[r²SCAN+rVV10] NaCl-type MgTe: crystal density = 4.85 g/cc, atomization energy per atom = 3.15 eV/atom [experiment: MgTe (phase not stated): cohesive energy 571 kJ/mol (heats of formation); MgTe (wurtzite, P63mc): density 3.85 g/cm³]
[r²SCAN+rVV10] CaZr4Se8 (space group R-3m): crystal density = 5.12 g/cc, E_hull (compound itself excluded from the hull) = 7 meV atom⁻¹, atomization energy per atom = 5.37 eV/atom, DOS(EF) = 0.35 per eV per atom